Calculated properties

According to DFT-r2SCAN, AlYCO in P6_3mc has a u_rms,∥c(O, 298 K) of 0.059 Å and a root mean square atomic displacement (O, ⊥ c, 298 K) of 0.074 Å.
According to r2SCAN+rVV10, HfP2S6 in R3 (T = 600 K) has a median free path ℓ of the phonons that carry heat of 32 nm, a median v_g of heat-carrying phonons of 2.3 km s⁻¹ and a κ-weighted median phonon relaxation time of 12 ps.
At the r2SCAN + spin-orbit coupling level, electrons in Ba2Ag2AsP in P-6m2 (remark: The undoped crystal's own electrons and holes change the coefficient by 10 μV/K or more up to 10¹⁹ per cm³ at 600 K and up to 10¹⁹ at 900 K, and the second set's often at heavier doping and lower temperature too. Those values, of which some even have their sign reversed, hang on the gap, and on giving electrons and holes the same relaxation time. r2SCAN usually makes a gap too narrow. HSE06 gives these bands a gap of 0.74 eV) shows an absolute Seebeck coefficient S(T = 300 K) at doping level N = 1e+18 cm⁻³ of -560 μV K⁻¹, an absolute Seebeck coefficient S(T = 300 K) at doping level N = 1e+19 cm⁻³ of -365 μV K⁻¹, an absolute Seebeck coefficient S(T = 300 K) at doping level N = 1e+20 cm⁻³ of -190 μV K⁻¹ and an absolute Seebeck coefficient S(T = 300 K) at doping level N = 1e+21 cm⁻³ of -67 μV K⁻¹.
At the DFT-r2SCAN level, Li4SeO5 in C2/c shows a specific heat at constant volume at 298 K of 0.933 J/(g K).